formula & symmetry & case & theory & distance from Cd to its nearest atom (in the bulk, charge 0) [Å] & Löwdin charge of Cd (in the bulk, charge 0) [e] & relaxation volume (in the bulk, charge 0) [Å³] \\
\hline
hexagonal ZnO & #186 & Cd on Zn's site at the threading edge (a-type) dislocation, Burgers vector 1/3⟨11-20⟩, line along [0001], glide plane (1-100), core structure: 8 ring, one defect per 10.4 Å of line & r2SCAN & 2.16 & 1.44 & 7.5 \\